{"compound": "Pt3Pd3Ni2", "space_group": "Pmmm", "method": "DFT (r2SCAN)", "minimum Ni–Pt interatomic distance [angstrom]": 2.71, "d_NN(Pd–Pd) [angstrom]": 2.71, "minimum Pd–Pt interatomic distance [angstrom]": 2.71}
{"compound": "Ag2FeSbO6", "space_group": "P21/c", "method": "r2SCAN+U", "minimum Sb–O interatomic distance [angstrom]": 1.97, "minimum Fe–O interatomic distance [angstrom]": 2.00, "minimum Ag–O interatomic distance [angstrom]": 2.20}
{"compound": "Au2K4Rb2O", "space_group": "I4/mmm", "method": "DFT (r2SCAN)", "minimum K–O interatomic distance [angstrom]": 2.53, "minimum Rb–O interatomic distance [angstrom]": 2.68, "minimum Rb–Au interatomic distance [angstrom]": 3.82}
{"compound": "BaSrPd", "space_group": "C2/m", "method": "r2SCAN+rVV10", "minimum Sr–Pd interatomic distance [angstrom]": 3.04, "minimum Ba–Pd interatomic distance [angstrom]": 3.11}
{"compound": "Bi3O7As", "space_group": "R3m", "method": "DFT (r2SCAN)", "minimum As–O interatomic distance [angstrom]": 1.71, "minimum Bi–O interatomic distance [angstrom]": 2.11}
{"compound": "Ni2Fe7", "space_group": "P-3m1", "method": "DFT (r2SCAN)", "minimum Fe–Ni interatomic distance [angstrom]": 2.45, "d_NN(Fe–Fe) [angstrom]": 2.47}
{"compound": "Rh5GaAl4", "space_group": "P4/mmm", "method": "DFT (r2SCAN)", "minimum Rh–Al interatomic distance [angstrom]": 2.58, "minimum Rh–Ga interatomic distance [angstrom]": 2.59}
{"compound": "BaPt5", "space_group": "P6/mmm", "method": "DFT (r2SCAN)", "d_NN(Pt–Pt) [angstrom]": 2.69, "minimum Ba–Pt interatomic distance [angstrom]": 3.22}